Calculated properties

* ordered Hf₀.₅Ti₀.₅N (#59), cell parameters taken from HfZrN₂: vdW-DF-C09 density of states within about 0.2 eV of the Fermi level 0.349 states/eV per atom